Computed values

| formula | symmetry | case | theory | remark | result |
|---|---|---|---|---|---|
| Zn/GaS monolayer with one upper-face S monovacancy (one Zn atom, no substrate) | - | at its most stable site | r²SCAN+rVV10 | a lower state that displaces an atom of the sheet isn't counted | z − z_mid, with z_mid the mid-plane of the sheet -1.41 angstrom; net atomic charge of Zn from Bader analysis 0.79 e; atomic moment of zinc by Hirshfeld analysis 0.00 μ_B; total magnetisation 0 μ_B; d_min(Zn–S) 2.28 angstrom; d_min(Zn–Ga) 2.60 angstrom |
| hydrogen interstitial near the heterointerface of an amorphous HfO2 film on amorphous Al2O3 | - | 0.3 Å inside a-Al2O3 from interface 2, coordinated by 1 O (q = +1) or 2 Hf (q = -1) | TASK | one site in one model; a metastable level in HSE06; not converged with the cell's size; the same calculation in HSE06 missed its lab check | 0/-1 trap level above the valence band edge of amorphous HfO2 0.91 eV |
| neutral Na atom interacting with a neutral Ti atom in vacuum | - | lowest-lying state found, measured from the free-atom dissociation limit | scalar-relativistic CCSD(T) | not checked against measurements | E_int at R = 0.9 Å 86.77 eV; E_int at R = 1 Å 59.76 eV; E_int at R = 1.1 Å 40.10 eV; E_int at R = 1.2 Å 26.72 eV; E_int at R = 1.3 Å 17.73 eV; E_int at R = 1.4 Å 11.82 eV |
| fluorinated α-Al2O3(0001) with 15.3×10¹⁴ F/cm² | - | ligand transfer F* + AlCl(CH3)2 → Cl* + AlF(CH3)2, which hands Cl to a top Al atom (originally bonded to 3 O and 3 F; already with 1 Cl in place of as many F), periodic surface cell, 1.37 nm² in area | r²SCAN+rVV10 | a surface atom is also pulled from its site; the product has a lower form | zero-point energy correction to the reaction energy, from separated reactants to separated products -0.03 eV |
| reaction Mo((CH3)3CN)2Cl2* + Si(CH3)3* → Mo((CH3)3CN)2Cl* + SiCl(CH3)3* on Mo(110) | - | - | optB88-vdW//rev-vdW-DF2 | this method puts whole depositions too far uphill | reaction energy with each species adsorbed separately 1.36 eV |
| non-crystalline In-Zn oxide of metal composition In:Zn = 1:1 | - | In atom (neighbours O at 2.06, 2.08 and 2.23 Å; nearest metal In at 3.13 Å; 1.88 Å from the defect) with the most spin in its sphere at an O vacancy (charge +1; the missing O was bonded to 3 In; nearest metals In at 1.9 Å, In at 2.1 Å, In at 2.7 Å, Zn at 3.0 Å and Zn at 3.3 Å) | DFT-r2SCAN | not checked against measurements; a learned potential made the glass; this method's Ga and In couplings were 30 to 70% too small in two measured radicals; the isotropic part lacks core polarization; this form is never the stable one in HSE06 | isotropic ¹¹⁵In HFCC 1940 MHz; ¹¹⁵In hyperfine coupling tensor principal component (smallest in magnitude) 1862 MHz; ¹¹⁵In A-tensor principal value (middle by absolute value) 1871 MHz; ¹¹⁵In A-tensor principal value (largest by absolute value) 2086 MHz |
| amorphous HfO2 film with Ti3AlC(001) top and bottom electrodes | - | Al atom (bonded to 8 Ti at 2.65 to 2.92 Å and 1 Hf at 3.13 Å; in the electrode's outer plane) in a stack | PBEsol ΔSCF on r²SCAN geometries | atoms' shifts narrowly missed their lab check; one small model of the interface; the stack's own moments are left out; the frozen core made Al's shifts 12% off in test molecules | relative Al 2p binding energy (mean line inside the electrode set to zero) -0.31 eV; Al 2p XPS shift (initial-state part, referenced to the average peak position inside the electrode) -0.18 eV; Al 2p final-state shift (screening part only) relative to the electrode-interior mean -0.13 eV |
| titanium trialuminide | I4/mmm | randomly located titanium vacancy defects (V_Ti), D0_22 phase, defects on 48% of Ti sites, or 12.0 per 100 total sites | DFT-PBEsol | many defects may have changed form on relaxing; a cell changed shape, which a film might not allow | r.m.s. atomic displacement √⟨u²⟩ relative to the lattice sites 0.18 angstrom; largest principal strain against the perfect crystal at equal volume (in any cell, uncertain by up to 2 points) 6.2 % |
| POF3 adsorbed on Co(0001) | - | - | rev-vdW-DF2 | some starts fell apart, so it may be short-lived | adsorbate O–P bond length 1.46 angstrom; adsorbate P–F bond length 1.54 angstrom |
| bare (110) face of tungsten | - | reaction HfCl4 → HfCl3* + Cl*, 1.13 nm² of surface per supercell | rev-vdW-DF2//r²SCAN+rVV10 | not checked against measurements; other bonds change too | reaction energy from the separated reactants to the adsorbed products -2.66 eV |
| aluminum | Fm-3m | cleavage fracture on a (111) plane decorated with Ni_Al substitutional defects, 1 Ni per 4 primitive in-plane unit cells (planar density 3.63 × 10¹⁴ cm⁻²), electrically neutral cell, cleaved between layers initially 2.30 Å apart, Ni on the relaxed fracture surface | DFT-r2SCAN | - | vacuum work function (of the face with Ni) 4.14 eV |
| N-vacancy defect near the interface between Si3N4 and Si(001) | - | d = 0.2 Å from interface 2 into a-Si3N4, local coordination 3 × Si | DFT-HSE06 | one site in one model; this method missed its lab check | isotropic HFCC (29Si) of the atom with the largest spin population, charge state 0 -301.8 MHz |
| wurtzite GaN co-doped with Ca (12.5% of cation sites) and Si (12.5% of cation sites) | - | 0 GPa, one Ga36Ca6Si6N48 quasirandom supercell, spatially uniform +P to −P switching through P6_3/mmc | r²SCAN+rVV10 | this method missed its lab check; real films switch at far lower fields | forward-switching intrinsic Ec, from the steepest gradient of the energy–polarization path 41.6 MV/cm; intrinsic coercive field for backward switching, from the steepest slope of the energy path 42.9 MV/cm |
| Si(111) capped by a monolayer of H, one on each topmost Si | - | etch step Cl2(g) → Cl (on a further Si) + Cl (on its neighbour Si), with the surface's Si-Si and Si-Si and Si-H parted (the first reaction of Cl2 near the Si-Si back bond of (*Si)3SiH), periodic surface cell, 1.15 nm² in area | HSE06-D3(BJ)//r²SCAN+rVV10 | r2SCAN+rVV10 missed its lab check on barriers; another bond may react more easily; its electronic state is in doubt | activation energy Ea, referenced to the adsorbed state 0.84 eV; TS energy relative to separated reactants 0.60 eV; reverse activation energy 1.61 eV; max_(i<j) (Ej − Ei) along the reaction path 0.84 eV |
| C | Fd-3m | As on C's site next to a vacancy of C, charge 0, spin 1/2, about C2h symmetry | DD-PBE0 on HSE06 geometries | - | spin population summed over all As atoms 0.00 electrons; spin population summed over all C atoms 1.00 electrons |
| I2 adsorbed on Si-terminated NbSi2(10-12) | - | - | detailed balance with unit sticking on optB88-vdW//rev-vdW-DF2 | the same calculation in rev-vdW-DF2 missed its lab check on binding energies; some starts fell apart, so it may be short-lived | log10 of the desorption rate constant in s⁻¹ at 200 °C 7.7; log10 of the desorption rate constant in s⁻¹ at 300 °C 9.0; log10 of the desorption rate constant in s⁻¹ at 400 °C 9.9 |
| reaction V(O)H(g) + e⁻ → VO⁺(g) + H⁻(g) + e⁻ | - | - | r²SCAN-D4//ωB97X-D3(BJ) | not checked against measurements | thermochemical threshold at 0 K 9.32 eV |
| bare TiN(100) | - | bis(ethylcyclopentadienyl)ruthenium adsorbed on a full inhibitor layer of 3-hexyne (bound by hexyne → C6H9* + ½ H2; 2.8 per nm²), 1.78 nm² cell | rev-vdW-DF2//r²SCAN+rVV10 | not checked against measurements; its electronic state is in doubt | molecular adsorption energy (negative if bound) -0.66 eV |
| CH3CH2CH2CH2 adsorbate on Ru(0001) | - | - | rev-vdW-DF2 | - | minimum adsorbate–surface C–Ru distance 2.18 angstrom; minimum adsorbate–surface H–Ru distance 1.96 angstrom; r_max(C–H), adsorbate-internal bonds 1.16 angstrom; maximum C-C bond length within the adsorbate 1.53 angstrom |
| phosphorus replacing one silicon atom in the outermost layer of the (0001) surface of Ti5Si3 terminated by silicon and titanium | - | - | RPBE on rescaled rev-vdW-DF2 geometries | the same calculation in rev-vdW-DF2 missed its lab check on pure metals | E_subst for P replacing Si, with μ(P) = E(PH3, gas) − (3/2)E(H2, gas) and μ(Si) = E(solid Si) per atom -1.31 eV; segregation energy E_seg with respect to the same type of site at a depth of 5.1 Å (negative if this site is favoured) -0.56 eV |
| amorphous HfO2 with 6.7 OH per nm², carrying the product of O-H* + MoO2Cl2 → O-MoO2Cl* + HCl | - | reaction MoO2Cl* + H2 → MoHOCl(OH)*, 1.19 nm² cell, gas at 10 Pa | transition-state theory on r²SCAN+rVV10 | not checked against measurements; a lower path may exist; one patch of a glass that a learned potential made; the product can fall back, so it assumes a further step that takes 1 s; with estimated vibrations | log10 of the net turnover frequency in s⁻¹ at 150 °C, neglecting competing reactions -15.5; log10 of the net turnover frequency in s⁻¹ at 250 °C, neglecting competing reactions -14.8; log10 of the net turnover frequency in s⁻¹ at 350 °C, neglecting competing reactions -14.3; log10 of the net turnover frequency in s⁻¹ at 450 °C, neglecting competing reactions -14.0 |
| vacant O site near the interface of (001)-oriented monoclinic HfO2 on amorphous SiO2 | - | 4.6 Å into the amorphous SiO2 from interface 2, at a site bonded to 2 Si, Fermi level at the VBM of monoclinic HfO2, against O2 molecules | HISS | one site in one model; not converged with the cell's size; not checked against measurements | formation energy of the +2 charge state 1.20 eV |
| non-crystalline In-Zn oxide of metal composition In:Zn = 1:2 | - | In atom (bonded to 3 O and 2 H; to 5 O without the defect; 1.86 Å from the defect) at an O vacancy holding two H (charge 0; as two H on metals; the missing O was bonded to 4 In; nearest metals In at 2.3 Å, In at 2.6 Å, In at 2.6 Å, In at 2.8 Å and Zn at 3.0 Å) | DFT-r2SCAN | not checked against measurements; a learned potential made the glass; with the core hole its sign may differ | ΔEB(In 1s, initial state) with respect to the pristine-film In average 0.38 eV; defect-induced initial-state shift in the In 1s binding energy of the same atom 0.14 eV |
| dissociative electron attachment to gas-phase CuF(NH2) yielding Cu(NH2)⁻ + F | - | - | PBE0-D3(BJ)//ωB97X-D3(BJ) | not checked against measurements; the double hybrid and the other functionals disagree | thermochemical threshold at 0 K 3.54 eV |
| amorphous InGaZnO4 (cooled at 270 K/ps) | - | O atom (bonded to 1 In, 1 Ga and 1 Zn; to 2 In, 1 Ga and 1 Zn without the defect; 2.36 Å from the defect) at an O vacancy holding two H (charge +2; as one H on metal and a hydroxyl; the missing O was bonded to 2 Ga and 1 Zn; nearest metals Ga at 1.8 Å, Zn at 1.9 Å, Ga at 2.4 Å, In at 2.8 Å and Zn at 3.6 Å) | HSE06 on r²SCAN geometries | such values missed their lab check; a learned potential made the glass; includes a lasting rearrangement of the glass | ¹⁷O C_Q 4.39 MHz |
| a shorted capacitor of polar (Pca21) Hf0.5Zr0.5O2 (001) between IrAl(110) electrodes | - | 8 cation planes thick, ordered alloy, CsCl-type IrAl strained to fit the film, abrupt single-domain model, polarization counted from cubic fluorite, polarized from bottom to top, with one O vacancy in the outermost layer at the bottom interface, one per 79 Å², neutral cell | PBEsol on r²SCAN+rVV10 geometries | not checked against measurements | uncorrected energy cost of creating a vacancy, taking O2 at 0 K as the reference state 3.12 eV |
| intermediate in the aqueous oxidation of the Si-Si bond of SiH(OH)2-SiH3 (a cluster model of silicon) by H2O2 | - | 3 further explicit waters, etchant at 1 mol/L, multistep oxidation; at this point: adduct | ωB97M-V/SMD//B3LYP-D4 | - | Wiberg bond order (WBO) of the silicon–silicon bond to the leaving group 0.90; charge of the central Si in Knizia's intrinsic atomic orbital scheme 1.20 e; IAO-derived partial atomic charge on the Si being displaced 0.32 e |
| amorphous In-Ga oxide (In:Ga = 1:5) | - | H atom (neighbours Ga at 1.61 Å (which has 4 O), Ga at 1.75 Å (4 O); nearest O at 2.38 and 2.44 Å) at an O vacancy holding one H (charge 0; as H on metal; the missing O was bonded to 3 Ga; nearest metals Ga at 1.6 Å, Ga at 1.9 Å, Ga at 2.3 Å, Ga at 3.4 Å and Ga at 3.6 Å) | HSE06 on r²SCAN geometries | not checked against measurements; a learned potential made the glass; this form is never the stable one in HSE06 | isotropic part of the ¹H hyperfine tensor 9.7 MHz; principal hyperfine parameter Aii of ¹H (smallest in magnitude) 8.2 MHz; second-strongest principal hyperfine coupling to the hydrogen-1 nucleus 8.9 MHz; largest-magnitude principal value of the ¹H hyperfine tensor 12.2 MHz |
| H_ad–Re_Mo complex, free-standing 2H-phase MoTe2 single layer | - | - | r²SCAN+rVV10 + SOC | the same atoms are lower as another defect; such values missed their lab check | charge-state transition level (2+/+) referenced to the VBM -0.15 eV; charge-state transition level (2+/+) under the CBM 1.19 eV; vacuum-referenced (+2/+1) charge transition level -5.10 eV; charge-state transition level (+/0) referenced to the VBM 0.47 eV; charge-state transition level (+/0) under the CBM 0.57 eV; vacuum-referenced (+1/0) charge transition level -4.48 eV |
| Ruddlesden-Popper Ba3Ti2O7 | - | stress-free, space group Fmm2, the ideal Ruddlesden-Popper cell's axes a ≤ b | PBEsol on r²SCAN+rVV10 geometries | not checked against measurements | site-averaged aa component of the O Born effective charge tensor -2.96 e; mean oxygen dynamical effective charge along the b axis -2.96 e; avg. O Born effective charge (BEC, cc component) -2.81 e |
| Ga-doped rutile TiO2 with 2 Ga replacing Ti and 1 O vacancy per 8 formula units | - | (101) epilayer commensurately strained on RuO2, most stable atomic arrangement identified, sp. gr. P1, crystallographic axes of ideal rutile | r²SCAN+rVV10 | not checked against measurements; for one orientation of the dopants | lattice parameter a 4.600 angstrom; lattice parameter b 4.467 angstrom; c 2.988 angstrom; V/f.u. 30.67 Å³; max. cell-angle deviation from 90° 1.7 degrees |
| perovskite SrTiO3 with 1 Mg for Ti and 2 La for Sr in 8 formula units | - | lowest arrangement found, stress-free, space group P1, pseudocubic axes a ≤ b ≤ c | r²SCAN+rVV10 | this method missed its lab check; functionals disagree on how polar it is; the cell is polar, so this may be a frozen ferroelectric's response; omits the quantum motion that keeps real SrTiO3 non-polar | soft-mode wavenumber along a 78 1/cm; soft-mode frequency (E ∥ b) 44 1/cm; frequency of the c-polarised soft phonon 44 1/cm; proportion of the ionic dielectric response along a arising from the soft phonon 0.76; soft-mode dielectric strength normalised to the sum over all polar phonons (E ∥ b) 0.16; relative contribution of the soft mode to the lattice dielectric constant along c 0.17 |